Simulation summary

With PBE, we obtain for Fe3 Mn1 Si2 (P-3m1) a ΔEf of -0.4 eV atom⁻¹. With r²SCAN, we obtain for Mo1 Zn1 Zr1 (Imma) a ΔEf of -0.2 eV atom⁻¹. Calculations on La2BrCl2 (C2/m) with HSEsol yield a ΔEf of -2.0 eV atom⁻¹. With r²SCAN, we obtain for Cm3NiPd2 (Cmcm) a ΔEf of -0.6 eV atom⁻¹. With r²SCAN, we obtain for dirhodium trioxide (P2_1/m) a ΔEf of -0.7 eV atom⁻¹. When Rh2O3 (phase not stated) is measured, the formation enthalpy is -383 kJ/mol (298 K). Calculations on Ce1 Pt1 (Pm-3m) with PBE yield a ΔEf of -0.9 eV atom⁻¹. When Ce1 Pt1 (Cmcm) is measured, the formation enthalpy is -207.6 kJ/mol, or -1.076 eV/atom (298 K, high temperature calorimetry). Calculations on NiMn2ReO6 (R3) with r2SCAN+U yield a ΔEf of -1.8 eV atom⁻¹. Calculations on Ba2 Cl1 H3 (P-3m1) with r2SCANh yield a ΔEf of -1.3 eV atom⁻¹. With r2SCAN+rVV10, we obtain for indium telluride chloride (P2_1/c) a ΔEf of -0.9 eV atom⁻¹. With r²SCAN, we obtain for Cd6 Cs2 O7 (P4_2/mnm) a ΔEf of -1.2 eV atom⁻¹. With r2SCAN0, we obtain for CsAlF4 (P4/mmm) a ΔEf of -3.7 eV atom⁻¹. Calculations on B6 Mo2 Ta1 (P6/mmm) with PBE yield a ΔEf of -0.4 eV atom⁻¹. Calculations on Ag3 K1 O2 (Cmme) with r²SCAN yield a ΔEf of -0.5 eV atom⁻¹. Calculations on manganic oxide (C2/c) with r2SCAN+U yield a ΔEf of -2.0 eV atom⁻¹. Measurements on Mn2O3 (cubic, Ia-3) find a formation enthalpy of -959 kJ/mol. With r²SCAN, we obtain for F6 Li3 Tl1 (R3) a ΔEf of -2.7 eV atom⁻¹. With r2SCAN+rVV10, we obtain for Br6 Se1 Tl2 (I4/m) a ΔEf of -0.6 eV atom⁻¹. With r²SCAN, we obtain for CsAlGeSi4 (I-4m2) a ΔEf of 0.0 eV atom⁻¹. Calculations on BaMgN2H2 (I4/mcm) with HSE06 yield a ΔEf of -0.6 eV atom⁻¹. Calculations on ZnFe4CrO8 (I-4m2) with r2SCAN+U yield a ΔEf of -1.7 eV atom⁻¹. With r2SCAN+rVV10, we obtain for TiO (Fm-3m) a ΔEf of -2.6 eV atom⁻¹. Experimentally, TiO (Fm-3m) has a formation enthalpy of -519.7 kJ/mol (cubic, 298 K). With r²SCAN, we obtain for Mg2GeSiP4 (Pc) a ΔEf of -0.5 eV atom⁻¹. With HSE06, we obtain for O6 Si1 Sr2 Ti1 (Fm-3m) a ΔEf of -3.1 eV atom⁻¹. Calculations on B5 Ta2 W1 (Amm2) with PBE yield a ΔEf of -0.6 eV atom⁻¹. With HSEsol, we obtain for Cl13 Cs3 Si1 Sn3 (R3) a ΔEf of -1.5 eV atom⁻¹.